At the DFT-r2SCAN level, zirconium ditelluride (space group No. 164) (remark: without LO-TO splitting) shows a highest-frequency Γ mode without LO–TO splitting of 211 cm^-1. According to PET-OMat-S (machine-learned potential), intermetallic Ni2AuCuSn4 (space group No. 164) (remark: without LO-TO splitting) has a highest-frequency Γ mode without LO–TO splitting of 240 cm^-1.